We ran DD-PBE0 on hydrogen interstitial (H_i) in low-density amorphous InGaZnO4, density 5.24 g/cc (structure 6, 168 atoms per cell, EF = EC, μ = ½E(H2)) (remark: a learned potential made the glass; not checked against measurements; corrected for the glass's own relaxation) and found that its formation energy at the most stable site (charge +1) is -0.31 eV.